Simulation summary

Q: What does PBE give for the (001) surface plane of monoclinic hafnia (No. 14) (slab thickness = 5.2 Å)?
A: The CBM depth below vacuum is 2.93 eV.
In the lab, HfO2 (phase not stated) shows an electron affinity of 2.7 eV.

Task: estimate the PBE result for a freestanding sheet of Bi1 Ge1 Sb1 Te4 (remark: doubtful).
Answer: CBM depth below vacuum 4.11 eV

Q: What does HSE06@PBE give for the (010) surface of SiO2 (Cc) (13.2 Å film)?
A: The CBM depth below vacuum is 4.41 eV.
In experiments on SiO2 (amorphous), the electron affinity is 0.9 eV (298 K).

Q: What does PBE give for the (100) surface of GaAl2As3 (Imm2) (8.0 Å film)?
A: The CBM depth below vacuum is 4.15 eV.

Task: estimate the PBEsol result for the (100) surface plane of Ge1 O4 Ti1 (No. 65) (slab thickness = 9.6 Å).
Answer: CBM depth below vacuum 6.38 eV

Q: What does PBE0@PBE give for the (0001) surface plane of magnesium metagermanate ilmenite (slab thickness = 9.2 Å)?
A: The CBM depth below vacuum is 1.30 eV.

Q: What does HSE06 give for the (11-20) surface plane of ordered AlP0.75As0.25 (No. 160) (slab thickness = 3.9 Å)?
A: The CBM depth below vacuum is 3.48 eV.

Q: What does PBEsol give for the (010) surface of Ge2BiSbTe5 (Cm) (6.1 Å film)?
A: The CBM depth below vacuum is 3.81 eV.